First-principles data

At the rev-vdW-DF2//r2SCAN+rVV10 level, the etch step (*O)(*Si)(*SiH)SiH + H2O2(g) → (*O)(*Si)SiH(OH) + *SiH(OH) (H2O2 breaking the Si-Si dimer bond; O inserted in one of its back bonds) on (2×1) Si(100) with H on every dimer atom, one each (periodic surface cell, 1.18 nm² in area) (remark: not checked against measurements) shows a reaction energy (from the separated reactants to the product) of -5.38 eV. According to B2GP-PLYP-D3(BJ)//ωB97X-D3(BJ), the gas-phase dissociative ionization e⁻ + Ru(dmbd) → Ru + dmbd⁺ + 2 e⁻ (dmbd: 2,3-dimethylbutadiene) (remark: not checked against measurements; an atom's spin-orbit lowering may be too small) has a thermochemical threshold energy at 0 K of 11.13 eV. At the r2SCAN+rVV10//rev-vdW-DF2 level, SiI adsorbed on the Ni/Si-terminated NiSi(111) surface (remark: the same calculation in rev-vdW-DF2 missed its lab check) shows a formation energy (against SiH4(g), HI(g) and H2(g)) of -2.19 eV. At the scalar-relativistic CCSD(T) level, an isolated pair of neutral N and Cd atoms (lowest electronic state found, relative to the separate atoms) (remark: not checked against measurements) shows an interaction energy (1.6 Å apart) of 3.304 eV, an interaction energy (1.8 Å apart) of 1.450 eV, an interaction energy (2 Å apart) of 0.482 eV and an interaction energy (2.2 Å apart) of 0.187 eV. At the HSE06 on r2SCAN geometries level, an H atom (neighbours Zn at 1.98 Å (which has 4 O); nearest O at 2.37 and 2.39 Å) with the most spin in its sphere at interstitial H (charge 0; as H on metal; nearest metals Zn at 2.0 Å, Ga at 2.3 Å, Ga at 2.5 Å, Zn at 2.6 Å and Zn at 2.7 Å) in amorphous InGaZnO₄ (remark: a learned potential made the glass; the structure isn't a minimum in HSE06; this form is never the stable one in HSE06) shows an isotropic ¹H hyperfine coupling of 1171 MHz, a principal ¹H hyperfine value (smallest in size) of 1169 MHz, a principal ¹H hyperfine value (middle in size) of 1171 MHz and a principal ¹H hyperfine value (largest in size) of 1173 MHz. At the PBEsol on rescaled r2SCAN geometries level, S trapped at a vacancy of Ir in IrAl (Pm-3m) (S next to 8 Al and 1 Ir, including the vacancy's formation, S taken from S2 gas, removed Ir referred to the pure element) (remark: not checked against measurements; the real crystal is probably full of vacancies, unlike this ideal one) shows a solution energy (without zero-point energy) of 2.44 eV and a solution energy (with zero-point energy from r2SCAN) of 2.46 eV. At the B3LYP-D4/C-PCM level, TaO(OH)₂–OTaO(OH)₂ + H₃O⁺(aq) (Ta–O acid hydrolysis, Ta₂O₅ cluster model) (hydrolysis in 1 M etchant with 6 extra explicit solvent waters) (remark: this method missed its lab check; the metal has fewer neighbors than in many solids, so may react far more easily than its film; the metal may hold too few waters; ωB97M-V's barriers on metals are below measured ones; forms with a further bridge, which can be much lower, were left out) shows a Gibbs energy rise at 25 °C (between the two points that set ωB97M-V's barrier) of 85.1 kJ/mol. According to r2SCAN+rVV10, antipolar orthorhombic Hf₀.₅Zr₀.₅O₂ (Pbca) with 6.25% of the cations replaced by Ta and 3.12% of the anions by N (stress-free, Hf₁₅Zr₁₅Ta₂O₆₂N₂ SQS supercell, one configuration) has an effective coordination number of N of 3.8, a mean bond length of N of 2.111 Å, an effective coordination number of O of 3.4 and a mean bond length of O of 2.136 Å. At the ωB97X-D3(BJ) level, Al(CH₃)₂Cl + SiH₄ → Al(SiH₃)(CH₃)Cl + CH₄ (silylation, gas phase) shows a Al-Si distance (new bond in the first product) of 2.43 Å, a Al-Si Mayer bond order (new bond in the first product) of 0.93, a Hirshfeld charge on the Al in the first product of 0.48 e, a H-C distance (new bond in the second product) of 1.10 Å and a H-C Mayer bond order (new bond in the second product) of 1.00. According to rev-vdW-DF2, the reaction Mo(N(CH3)2)4* → Mo(N(CH3)2)3* + N(CH3)2* on Mo(110) (remark: this method missed its lab check) has an activation barrier from the adsorbed reactant of 0.05 eV and an energy of the transition state relative to the gas-phase reactant of -3.96 eV. At the LAK on r2SCAN+rVV10 geometries level, 2H-phase WS₂ (P63/mmc) with 12.5% substitution of V for W (dopant density 2.3×10²¹ cm⁻³) (bulk layered structure, periodically repeated neutral impurities, r2SCAN+rVV10 lattice of the pure host, spin-orbit coupling not included) (remark: not checked against measurements) shows an energy of the conduction valley at 0.25 of the way from K to H relative to the band edge (undoped host) of 0.162 eV and a change on doping in the energy of the conduction valley at 0.25 of the way from K to H relative to the band edge of -0.116 eV. At the r2SCAN+rVV10 level, C_Se point defect in unsupported puckered 2D GeSe (remark: the carrier is lower when delocalised; an unsure charge correction; such values missed their lab check) shows a transition level above valence band (+2/+1) of -0.48 eV, a transition level below conduction band (+2/+1) of 2.09 eV and a transition level relative to the vacuum level (+2/+1) of -5.47 eV.